Computed values

compound	symmetry	case	functional	remark	result
clean MgO(100) surface	-	reaction MgCl2* + en(g) → MgCl2(en)* (en = ethylenediamine) at a top Mg atom (originally bonded to 5 O), 1.41 nm² cell	HSE06-D3(BJ)//r²SCAN+rVV10	not checked against measurements; a state may be metastable	reaction energy of the ligand's uptake -1.67 eV
gas-phase ion-pair formation e⁻ + Hf(OMe)3(OSiMe3) → Hf(OMe)3⁺ + OSiMe3⁻ + e⁻	-	-	PBE0-D3(BJ)//ωB97X-D3(BJ)	not checked against measurements	thermochemical threshold energy at 0 K 9.01 eV
freestanding (101)-oriented tetragonal Hf0.5Zr0.5O2 (P42/nmc) thin film with a thickness of 5 cation layers	-	indexed on a 3.6 × 3.6 × 5.2 Å cell, Hf and Zr in alternate planes, with 4 × (O replaced by NH) on each face per 45 Å² cell	r²SCAN+rVV10	not checked against measurements; sensitive to the arrangement of H	mean bond length of N bound to 4 cations (at the face with the higher vacuum level) 2.12 Å; mean Bader charge of N bound to 4 cations (at the face with the higher vacuum level) -1.67 e; mean bond length of NH2 bound to 2 cations (at the face with the higher vacuum level) 2.34 Å; mean Bader charge of NH2 bound to 2 cations (at the face with the higher vacuum level) -0.66 e; mean bond length of O bound to 3 cations (at the face with the higher vacuum level) 2.15 Å; mean Bader charge of O bound to 3 cations (at the face with the higher vacuum level) -1.34 e
Y at the Σ5 (001) twist GB in bcc Mo	-	one solute atom per 0.99 nm²	RPBE	only its sign in r2SCAN was checked against measurements	Rice-Wang change in the work of separation per solute atom (negative if embrittling) (solute at its most stable site on either fracture surface) -2.18 eV
SiO2(101) (α-cristobalite, single SiOH: 4.9 nm⁻²)	-	C atom (in a molecule with no bond to the surface; bonded to 2 H, O and C; one of 3 alike) of intact adsorbed Sb(OEt)3, coverage 0.61 per nm²	PBEsol ΔSCF on r²SCAN+rVV10 geometries	its lab check passed, but had no case like this; less sure, as electrons probably drifted into a level that the hole pulls down	core-level C 1s binding energy (from the vacuum level of the adsorbate-free surface, calibrated to one measured line) 291.96 eV
amorphous In-Zn oxide (In:Zn = 1:1)	-	O atom (bonded to 2 In and 2 Zn; 3.52 Å from the defect) at interstitial H (charge -1; as H on metal; nearest metals Zn at 1.7 Å, In at 1.9 Å, Zn at 2.9 Å, Zn at 3.3 Å and Zn at 3.4 Å)	LAK on r²SCAN geometries	such values missed their lab check; a learned potential made the glass; usually not the lowest form at this charge; includes a lasting rearrangement of the glass	quadrupole coupling C_Q of ¹⁷O -3.26 MHz
atomic Cl adsorbed on Co/Si-terminated CoSi(100) precovered with 2.6 acac per nm²	-	1.56 nm² cell, acac: acetylacetonate	r²SCAN+rVV10//rev-vdW-DF2	the same calculation in rev-vdW-DF2 missed its lab check on clean surfaces; the slab's lower magnetic state isn't used	adsorption energy (negative if bound) -3.39 eV
amorphous Ga-Zn oxide (Ga:Zn = 1:1)	-	Ga atom (bonded to 4 O; 3.54 Å from the defect) at interstitial H (charge -1; as H on metal; nearest metals Zn at 1.7 Å, Zn at 1.7 Å, Ga at 2.6 Å, Ga at 3.0 Å and Zn at 3.4 Å)	r²SCAN	not checked against measurements; a learned potential made the glass; the structure isn't a minimum in HSE06; usually not the lowest form at this charge; without the cell's charged background, about 0.2 eV higher per unit of positive charge; with the core hole its sign may differ	initial-state Ga 1s binding-energy shift (relative to its element's mean in the defect-free film) 0.26 eV; initial-state Ga 1s binding-energy shift (relative to the same atom without the defect) 0.05 eV
Fe_1 on clean RuAl(110)	-	unreacted with the surface	RPBE	the same calculation in r2SCAN+rVV10 missed its lab check	binding energy against the free atom (positive if bound) 3.57 eV
Co(PF3)4* dissociation into Co(PF3)3* and PF3* on the Co/Si-terminated CoSi2(110) surface	-	-	RPBE//rev-vdW-DF2	-	activation barrier from the adsorbed reactant 0.93 eV
vacancy-compensated Ba-doped HfO2 in the antipolar Pbca structure, 6.25% Ba on cation sites, 3.12% V_O on O sites	-	clamped to the polar phase's (111) plane at 0% biaxial strain, in its own lowest orientation, one quasi-random Hf30Ba2O62 cell	PBEsol	not checked against measurements	shortest edge of the pseudocubic cell 4.994 Å; middle edge of the pseudocubic cell 5.113 Å; longest edge of the pseudocubic cell 5.272 Å
the reaction cyclo[C(CH3)(NCH3)N(CH3)SiH2]* → SiH2C(CH3)(NCH3)2* on Ni/Si-terminated NiSi(010) (axes b < a < c)	-	-	optB88-vdW//rev-vdW-DF2	not checked against measurements; a bond is so stretched that an adsorbate may be little more than its pieces	reaction energy (each species adsorbed separately) -0.77 eV
4H-SiC	-	pair made of magnesium incorporated on the silicon sublattice and a carbon self-interstitial, 4H polytype, charge +1, spin 1/2, on the quasi-cubic site of Si, about Cs symmetry, nucleus: Mg with 5 C at 1.89 to 2.11 Å and 3 Si at 2.32 to 2.55 Å, part of the defect, 1.91 Å from the atom with the most spin	HSE06	the isotropic part lacks core polarization	isotropic ²⁵Mg hyperfine coupling a -3.21 MHz; axial ²⁵Mg hyperfine coupling b (A∥ = a + 2b) -1.62 MHz
initially bare ZrN(100), after adsorbing 7.2 Cl per nm²	-	removal of one surface atom as ZrCl4(g), 0.84 nm² cell	RPBE//r²SCAN+rVV10	not checked against measurements; an upper bound	removal energy (at the easiest site found, with any ligands taken from the surface) 1.86 eV
wurtzite AlN(0001) slab between two TaC(110) contacts held at equal potential	-	8 cation planes thick, rock-salt TaC strained to fit the film, abrupt single-domain model	r²SCAN+rVV10	not checked against measurements; an electrode reconstructed	out-of-plane electric field in the film (negative if it opposes the polarization) -0.6 MV/cm
gaseous PtI3	-	name: platinum triiodide	binary-encounter-Bethe (BEB) theory on G0W0 levels//ωB97X-D3(BJ)	not checked against measurements	electron-impact ionization rate coefficient (Maxwellian electrons, kT = 2 eV) 1.4e-15 m³/s; electron-impact ionization rate coefficient (Maxwellian electrons, kT = 3 eV) 9.2e-15 m³/s; electron-impact ionization rate coefficient (Maxwellian electrons, kT = 5 eV) 4.9e-14 m³/s; electron-impact ionization rate coefficient (Maxwellian electrons, kT = 10 eV) 2.1e-13 m³/s
SiCl2CH3* → SiClCH3* + Cl* on the Si-terminated Mo5Si3(110) surface	-	-	rev-vdW-DF2	this method missed its lab check	activation barrier from the adsorbed reactant 0.27 eV
gas-phase protolysis SiH(CH3)3 + CH3C(O)OH → SiH(CH3)2(OC(CH3)(O)) + CH4	-	-	CCSD(T)//ωB97X-D3(BJ)	-	reaction enthalpy at 298 K -103.8 kJ/mol
hydroxylated monoclinic HfO2(001), with 7.6 bridging OH per nm²	-	reaction O-H* + O-GaMe2* → (O)2GaMe* + CH4 (later ligand exchange; following O-H* + GaMe3 → O-GaMe2* + CH4; the grafted Ga is bonded to two O of the surface), 1.06 nm² cell	RPBE//r²SCAN+rVV10	r2SCAN+rVV10 missed its lab check on barriers; may be largely strain	activation barrier 1.46 eV; reverse barrier (from the adsorbed products) 1.53 eV
amorphous InGaZnO4 of low density (4.75 g/cm³)	-	In atom (bonded to 5 O and 1 H; to 5 O without the defect; 2.25 Å from the defect) at an O vacancy with one H 4.1 Å away (charge +1; as H on metal; the missing O was bonded to 2 Ga and 1 Zn; the metals nearest to the vacant site are Zn at 2.0 Å, Ga at 2.5 Å, Ga at 3.3 Å, In at 3.6 Å and In at 3.7 Å)	LAK on r²SCAN geometries	such values missed their lab check, which had only other elements; a learned potential made the glass; includes a lasting rearrangement of the glass	quadrupole coupling C_Q of ¹¹⁵In 145 MHz
bare Nb(110) substrate	-	ordered monolayer of the carboxylic acid C19H38O2 (R-COOH → RCOO* + ½ H2, R = octadecyl), 3.72 molecules per nm², 2 per cell	rev-vdW-DF2	not checked against measurements; a carboxylate has bent over, and binds through its carbon too	reaction energy per molecule (from the uncoated surface and the gas, negative if favourable) -4.74 eV; reaction energy per area (from the uncoated surface and the gas, negative if favourable) -17.7 eV/nm²
α-Al2O3	-	sodium incorporated on the aluminum sublattice, charge +1, spin 3/2, about C3 symmetry, nucleus: Al with 6 O at 1.85 to 1.97 Å, 2.92 Å from the atom with the most spin, mean of 3 alike	r²SCAN on HSE06 geometries	the ground state is unsure	quadrupole coupling eQVzz/h of ²⁷Al 1.14 MHz; net spin on the atom (in its Voronoi cell) -0.003 electrons
Si2N2O	Cmc21, No. 36	pair made of antisite nitrogen on the oxygen sublattice and the hydrogen interstitial, in its lowest form at each charge	HSE06	the supercell may bias an open shell's anisotropy; a charge isn't stable at this strain; not checked against measurements	change in formation energy at +2% biaxial strain in the (001) plane (charge +1, Fermi level at the valence band top) -30 meV; change in formation energy at +1% strain under uniaxial stress along [100] (charge +1, Fermi level at the valence band top) 12 meV
non-crystalline LaAlO3	-	reaction Al-O + HF → Al-F + H-O of one molecule with one Al-O bond, at one 1.79 Å bond picked as typical, with the attacked Al bonded to 4 O, and the leaving O to 2 Al and 1 La at angles of 93° and 126° to the bond	rev-vdW-DF2 on r²SCAN+rVV10 geometries	the same calculation in r2SCAN+rVV10 missed its lab check on reaction energies; a learned potential made the glass; other bonds change too; the search is unsure in glasses with a metal; the molecule falls apart with no barrier; the attacked bond doesn't fully break; includes a lasting rearrangement of the glass	reaction energy (from the free gas and the empty glass, negative if favourable) -0.68 eV